- Na6SbBi (space group P-6m2), +2% [0001] uniaxial strain, lateral dimensions fixed: PBEsol E_strain 1.173 meV atom⁻¹, uniaxial stress (+ tensile, − compressive) 0.811 GPa
- Si2GeSn (space group P-4m2), +1% biaxial strain in the (110) plane: PET-MAD-S 1.6 (machine-learned potential) E_strain 1.620 meV atom⁻¹, mean in-plane stress σ_∥ (positive = tensile) 1.030 GPa
- Ga4Al4N7P (space group Cm), -1.2% biaxial strain in the (010) plane: PBEsol E_strain 3.701 meV atom⁻¹, mean in-plane stress σ_∥ (positive = tensile) -4.091 GPa
- TiTaAl6 (space group Cmmm), (001) biaxial strain, ε = -1.5%: EAM (force field) (remark: doubtful: it relaxed to a cell whose proportions differ from the given one's by over 8%) E_strain 3.634 meV atom⁻¹, mean in-plane stress σ_∥ (positive = tensile) -2.386 GPa
- GeSi2O6 (space group C2), +3% biaxial strain in the (001) plane, other dimensions held: PBE E_strain 5.187 meV atom⁻¹, mean in-plane stress σ_∥ (positive = tensile) 2.246 GPa
- ordered Al0.75Ga0.25P (space group P-43m), (111) biaxial strain, ε = -0.8%: PET-OMat-S (machine-learned potential) E_strain 1.511 meV atom⁻¹, mean in-plane stress σ_∥ (positive = tensile) -1.477 GPa
- NiFe (space group P4mm), (001) biaxial strain, ε = -0.5%: EAM (force field) E_strain 0.231 meV atom⁻¹, mean in-plane stress σ_∥ (positive = tensile) -0.726 GPa
- GeSiN2O (space group Cc), +3% biaxial strain in the (001) plane, other dimensions held: PBE (remark: doubtful) E_strain 19.49 meV atom⁻¹
- AgO4I (space group I-42m), (001) biaxial strain, ε = -0.5%: vdW-DF-C09 E_strain 0.216 meV atom⁻¹, mean in-plane stress σ_∥ (positive = tensile) -0.457 GPa
- CsSnI2Br perovskite (space group P4/mmm), uniaxially strained by -1% along [100]: PET-OMat-S (machine-learned potential) E_strain 0.584 meV atom⁻¹, uniaxial stress (+ tensile, − compressive) -0.399 GPa
- anatase TiO2 (space group I41/amd), +3% biaxial strain in the (100) plane, other dimensions held: Buckingham (force field) E_strain 24.65 meV atom⁻¹, mean in-plane stress σ_∥ (positive = tensile) 10.66 GPa
- Ga4As3Sb (space group R3m), -2.4% biaxial strain in the (0001) plane, other dimensions held: PET-OMAD-S (machine-learned potential) E_strain 13.24 meV atom⁻¹, mean in-plane stress σ_∥ (positive = tensile) -3.873 GPa